Simulation summary

La$_4$SnGe$_3$ [Cm, no. 8], -1% biaxial strain in the (010) plane by r2SCAN -> longest Sn bond length in the first coordination shell 2.855 Å, strain perpendicular to the (010) plane 0.692 %
TiSn$_2$Se$_6$ [C2/m, no. 12], -3% biaxial strain in the (001) plane by r2SCAN+rVV10 -> longest Sn bond length in the first coordination shell 2.769 Å
IrSnSe$_4$ [C2/m, no. 12], +0.8% biaxial strain in the (100) plane by r2SCAN+D3(BJ) -> longest Sn bond length in the first coordination shell 2.730 Å, strain perpendicular to the (100) plane -0.556 %
Sn$_2$GePb$_5$ [Pm, no. 6], +1.5% biaxial strain in the (001) plane by PBEsol -> longest Sn bond length in the first coordination shell 2.978 Å, strain perpendicular to the (001) plane -1.110 %
eta-AuSn$_4$ [Ccce, no. 68] by r2SCAN -> longest Sn bond length in the first coordination shell 3.068 Å
SnSi$_5$ [Imm2, no. 44] by PBEsol -> longest Sn bond length in the first coordination shell 2.590 Å
Cd$_2$Sn$_2$As$_2$BiSb [C2, no. 5], at 2 GPa by r2SCAN -> longest Sn bond length in the first coordination shell 2.851 Å, volume strain ε$_V$ -4.108 %
HfSnO4 [Cmmm], at 3 GPa by r2SCAN -> longest Sn bond length in the first coordination shell 2.071 Å, volume strain ε$_V$ -1.328 %
BaAg2SnS4 [I222], -1.2% uniaxial strain along [010] by HSE06 -> longest Sn bond length in the first coordination shell 2.396 Å, ⟨ε$_⊥$⟩ 0.368 %
SnGe$_7$Si$_4$ [P1, no. 1], -0.8% biaxial strain in the (001) plane by r2SCAN -> longest Sn bond length in the first coordination shell 2.595 Å, strain perpendicular to the (001) plane 0.300 %
TiZrSnS$_6$ [Cm, no. 8], +1.6% biaxial strain in the (001) plane by r2SCAN+D3(BJ) -> longest Sn bond length in the first coordination shell 2.637 Å, strain perpendicular to the (001) plane -0.965 %
CoAu2CuSn2 [Immm], +0.75% uniaxial strain along [100] by PBEsol (remark: not the ground state) -> longest Sn bond length in the first coordination shell 2.860 Å, ⟨ε$_⊥$⟩ -0.260 %